DFT results

RaMg2S3 in Immm, (010) facet, 5.2 Å slab; HISS; E_vac − E_VBM: 6.29 eV
BiAsS3 in Pnma, (010) surface, 3.8 Å film; PBEsol; CBM depth below vacuum: 3.46 eV
CuBiO2 in C2/m; HSE06; atomic volume: 17.7 A^3/atom
FeGeOSe in Pca21; BEEF-vdW (remark: not the ground state); net magnetization: 1.00 μ_B/atom
Mg2CoWO6 in R3, neutral oxygen vacancy (site 1 of 2), 40-atom simulation cell; HSE06 (remark: doubtful); average outward relaxation of the first-neighbor shell around the defect: 0.069 angstrom; maximum host-atom displacement: 0.151 angstrom
KGeTe3 in P-1, barium-for-potassium substitution, 1-in-6 replacement; HSE06 (remark: doubtful: it includes the strain energy of another functional's geometry); energy of substitution: -1.23 eV
AlB2-type tantalum diboride in P6/mmm, titanium-for-tantalum substitution, 1-in-8 replacement; LDA (remark: doubtful: it includes the strain energy of another functional's geometry); energy of substitution: -1.54 eV
AlB3N2P2 in Cm, 2D slab, 2 layers thick; TASK (remark: doubtful); CBM depth below vacuum: 3.28 eV
Zr2VMnGe2 in P-4m2; PBEsol (remark: doubtful); lattice constant a: 3.701 angstrom; lattice parameter c: 7.068 angstrom; density: 7.438 g/cm^3; mean NN distance: 2.598 angstrom; shortest nearest-neighbor distance: 2.534 angstrom
cubic Laves phase GdIr2, zirconium-for-gadolinium substitution, 1-in-8 replacement; r²SCAN; energy of substitution: 0.40 eV
Zr2CoNiSb2 in I-42d, (110) facet, 8.5 Å slab; BEEF-vdW; near-Fermi-level density of states (DOS, window half-width ≈ 0.2 eV): 0.537 states/eV per atom
Nb5W2 in I4/mmm, neutral tungsten vacancy, 35-atom simulation cell; r2SCAN+SOC; near-Fermi-level density of states (DOS, window half-width ≈ 0.4 eV): 1.041 states/eV per atom
SrCuCo2F8 in Cmmm; HISS; net magnetization: 0.58 μ_B/atom
V3PtN in C2/m, (110) facet, 10.6 Å slab; HSE06; near-Fermi-level density of states (DOS, window half-width ≈ 0.2 eV): 0.441 states/eV per atom
RbUAuTe3 in Cmcm, (110) facet, 8.3 Å slab; r²SCAN; net magnetization: 0.33 μ_B/atom
SrPdP in I4_1md, (100) facet, 8.4 Å slab; r²SCAN; surface energy σ: 1.08 J m⁻²
MgAs4 in P21/c; r2SCAN+rVV10; hole conductivity effective mass (directional harmonic mean): 0.305 m_e; median optical excitation energy: 3.874 eV
CaNiPN in P4/nmm; r²SCAN; near-Fermi-level density of states (DOS, window half-width ≈ 0.2 eV): 0.378 states/eV per atom
Ba2HgIn in Immm; HSE06; atomic volume: 38.2 A^3/atom
Ti5Ru6Sb in Immm, neutral ruthenium vacancy (next to 6 Ru, 2 Sb and 6 Ti), 24-atom simulation cell; HISS (remark: doubtful: the average over energy may be far from the value at the Fermi level itself, and can even change the other way); near-Fermi-level density of states (DOS, window half-width ≈ 0.4 eV): 0.044 states/eV per atom
Al4AsSb3 in P3m1, (11-20) facet, 8.5 Å slab; HSE06; computed direct gap E_g,dir: 1.912 eV
Ba6RhSb2 in P31m, neutral barium vacancy (11-fold site), supercell size: 27 atoms, reference: pure elements; MACE-MPA-0 (machine-learned potential) (remark: doubtful: a label or description may not fit the structure that was computed); defect formation enthalpy ΔH_f: 0.82 eV
TiMoC in I4_1md, (110) facet, 4.5 Å slab; BEEF-vdW; electron work function: 3.74 eV
Si2C in I-4m2, (100) surface, 8.1 Å film; PBEsol; near-Fermi-level density of states (DOS, window half-width ≈ 0.2 eV): 0.194 states/eV per atom
Ba2Pd6SiP in R-3m, neutral P interstitial, 30-atom cell, from the pure elements; r2SCAN-L (remark: doubtful: it includes the strain energy of another functional's geometry); defect formation enthalpy ΔH_f: 0.64 eV
InAlB4N6 in P3m1, mercury-for-indium substitution, 1-in-4 replacement; HSE06; computed largest spacing between adjacent energy levels near the Fermi level: 0.738 eV; computed highest occupied to lowest unoccupied eigenvalue gap: 0.000 eV
CdAl4P4Se in R3m, arsenic-for-selenium substitution, 1-in-4 replacement; r²SCAN (remark: doubtful: the moment doesn't fit the electron count, so bands are partly filled on this k-mesh); net spin magnetization integrated over the cell: 0.778 Bohr magnetons; max. atomic spin moment m_s: 0.254 Bohr magnetons
Hf3Zr3MnSn2 in P31m, neutral native tin interstitial, 27-atom simulation cell; HSE06; near-Fermi-level density of states (DOS, window half-width ≈ 0.4 eV): 0.491 states/eV per atom
TiNbAl4 in Pm; SCAN; near-Fermi-level density of states (DOS, window half-width ≈ 0.4 eV): 0.408 states/eV per atom
BaLu2O4 in I4_1/amd, phosphorus-for-oxygen substitution, 1-in-16 replacement; DSH (remark: doubtful); computed largest spacing between adjacent energy levels near the Fermi level: 2.482 eV
Y2Ni3Cu in P6_3/mmc, (10-10) facet, 13.2 Å slab; LDA; electron work function: 3.25 eV
TiNi2 in P6_3/mmc, (10-10) facet, 4.1 Å slab; r²SCAN; near-Fermi-level density of states (DOS, window half-width ≈ 0.2 eV): 1.351 states/eV per atom